Computed values

PBEsol predicts that InGa$_{3}$PSb$_{3}$ (R3m, #160) has a bulk modulus of 54 GPa.